DFT results

ScBi$_{3}$S$_{6}$ [P2$_{1}$/m] was studied in r²SCAN with spin–orbit coupling, where its E$_{g}$ (r2SCAN+SOC) equals 0.77 eV. rhombohedral Sr3InRhO6 [R-3c] was studied in r²SCAN with spin–orbit coupling, where its E$_{g}$ (r2SCAN+SOC) equals 2.13 eV. AlCuSiSe$_{4}$ [I$\bar{4}$] was studied in r²SCAN with spin–orbit coupling, where its E$_{g}$ (r2SCAN+SOC) equals 2.35 eV. ordered Mg$_{0.5}$Zn$_{0.5}$Se [Pnma] was studied in r²SCAN with spin–orbit coupling, where its E$_{g}$ (r2SCAN+SOC) equals 2.62 eV. Within r²SCAN with spin–orbit coupling, GaCo$_{2}$Ta$_{2}$Sb [I$\bar{4}$2d] is found to have an E$_{g}$ (r2SCAN+SOC) of 1.14 eV. Bi$_{2}$BaTe$_{4}$ [Cmcm] was studied in r²SCAN with spin–orbit coupling, where its E$_{g}$ (r2SCAN+SOC) equals 0.00 eV. Within r²SCAN with spin–orbit coupling, CsTl(SeO4)2 [R-3] is found to have an E$_{g}$ (r2SCAN+SOC) of 2.73 eV. CsBe2AcF8 [R-3] was studied in r²SCAN with spin–orbit coupling, where its E$_{g}$ (r2SCAN+SOC) equals 7.25 eV.